First-principles data

intermetallic Ta3Al (space group Cmcm)
functional: PET-OMAD-S (machine-learned potential)
E_f: -0.13 eV/atom
lab value: Ta3Al (phase not stated): formation enthalpy -37.2 kJ/mol (298 K, Knudsen effusion mass spectrometry)

potassium scandium indium oxide K2ScInO4 (space group P-6m2), superlattice, 2/2 stacking
functional: GGA-PBEsol
E_f: -2.26 eV/atom

intermetallic Zr2SnPt (space group Amm2), superlattice, 3/3 stacking
functional: r²SCAN
remark: doubtful: it includes the strain energy of another functional's geometry
E_f: -0.82 eV/atom

hafnium indium carbide Hf2InC (space group R-3m)
functional: vdW-DF-C09
remark: doubtful: it includes the strain energy of another functional's geometry
E_f: -0.76 eV/atom

TaTiCo2Pt2Al2 (space group P2/m), superlattice, 2/2 stacking
functional: r²SCAN
E_f: -0.53 eV/atom

Co3Ni3Cu2 (space group Pmn21), 2 + 2 superlattice
functional: MACE-MPA-0 (machine-learned potential)
E_f: 0.07 eV/atom

intermetallic Ta3Fe (space group Cmcm)
functional: GGA-PBEsol
E_f: -0.02 eV/atom

LaCoSiP (space group P4/nmm)
functional: HSE
remark: doubtful: it includes the strain energy of another functional's geometry
E_f: -0.90 eV/atom

intermetallic UAuSn (space group P6_3/mmc)
functional: HSE
remark: doubtful: it includes the strain energy of another functional's geometry
E_f: -0.46 eV/atom

intermetallic Pt2Cu3Ag3 (space group R-3m), superlattice, 2/2 stacking
functional: vdW-DF2
remark: doubtful: it includes the strain energy of another functional's geometry
E_f: 0.07 eV/atom

intermetallic Nb5Cr (space group Cmmm)
functional: AM05
remark: doubtful: it includes the strain energy of another functional's geometry
E_f: 0.07 eV/atom

intermetallic TiWMn (space group I4mm)
functional: r²SCAN
E_f: -0.04 eV/atom

PtGe2 (space group Fm-3m)
functional: OFR2
E_f: -0.29 eV/atom

Al2SbAs (space group P-3m1), 2 + 2 superlattice
functional: GGA-PBEsol
E_f: -0.11 eV/atom

barium strontium copper silicide BaSrCu6Si2 (space group P-4m2), superlattice, 1/1 stacking
functional: r2SCAN+SOC
remark: doubtful: it includes the strain energy of another functional's geometry
E_f: -0.18 eV/atom

Cr6SnGe (space group P-6m2), 1 + 1 superlattice
functional: AM05
remark: doubtful: it includes the strain energy of another functional's geometry
E_f: 0.21 eV/atom

SbRh3 (space group Pm-3m)
functional: r2SCAN+rVV10
remark: doubtful: it includes the strain energy of another functional's geometry
E_f: -0.28 eV/atom

β-MoB2 (space group R-3m)
functional: RPA@r2SCAN
E_f: -0.43 eV/atom
lab value: MoB2 (hexagonal, P6/mmm): formation enthalpy -96.2 kJ/mol (298 K)

B19 WIr
functional: PET-OMat-S (machine-learned potential)
E_f: -0.30 eV/atom

W4Cr (space group R-3m)
functional: OFR2
remark: doubtful: it includes the strain energy of another functional's geometry
E_f: 0.07 eV/atom

intermetallic UCo2Pt2Sn (space group P-4m2), superlattice, 2/2 stacking
functional: GGA-PBEsol
remark: doubtful
E_f: -0.30 eV/atom

intermetallic MoWIrPt5 (space group Cm), superlattice, 2/2 stacking
functional: r²SCAN
E_f: -0.23 eV/atom

Cu2GeTeSe2 (space group Cmc2_1)
functional: N12
E_f: -0.16 eV/atom

LaCN2Br (space group P2_1/m)
functional: SevenNet-0 (machine-learned potential)
E_f: -1.24 eV/atom